| compound | space group | functional | remark | electron effective mass [m0] |
|---|---|---|---|---|
| orthorhombic MgZn<sub>2</sub>O<sub>3</sub> | Cmc2<sub>1</sub> | GGA-PBE | - | 0.24 |
| tetragonal HfGeSn<sub>2</sub>O<sub>8</sub> | I-4m2 | r²SCAN | - | 0.21 |
| monoclinic In<sub>3</sub>GaS<sub>4</sub> | Pm | PBE+D3(BJ) | - | 0.16 |
| cubic Al<sub>4</sub>As<sub>3</sub>P | P-43m | LDA | - | 0.30 |
| Cd2Mg3Zn5Te10 | Pm | GGA-PBEsol | - | 0.10 |
| Cs3RbCl4 | Im-3m | vdW-DF-cx | - | 0.43 |
| MgZnCd4O6 | Cm | GGA-PBEsol | doubtful: the gap is so narrow that the bands may be inverted | 0.08 |
| orthorhombic BaSrHfTiO<sub>6</sub> | Pmmm | LAK | - | 0.75 |